At the PET-OMAD-S (machine-learned potential) level, TiTaAl₄ (Amm2) (+2% (010) biaxial strain) shows a V/N of 16.0 A^3/atom.
According to PBEsol, Sr₂SnZrO₆ (I4/m) has a formation enthalpy of -2.89 eV per atom.